DFT results

EAM (force field) run on Pd₂Co₃Fe₃ [#99] (remark: without LO-TO splitting) finished: maximum zone-center phonon frequency (no LO-TO splitting) = 292 cm⁻¹
r2SCAN run on Ag₂Co₃Mo₃ [#25] (remark: doubtful; without LO-TO splitting) finished: maximum zone-center phonon frequency (no LO-TO splitting) = 247 cm⁻¹
PET-MAD-S 1.6 (machine-learned potential) run on Au₃PSe₄ [#31] (remark: without LO-TO splitting) finished: maximum zone-center phonon frequency (no LO-TO splitting) = 373 cm⁻¹
SevenNet-l3i5 (machine-learned potential) run on AgHfSi₂ [#129] (remark: without LO-TO splitting) finished: maximum zone-center phonon frequency (no LO-TO splitting) = 309 cm⁻¹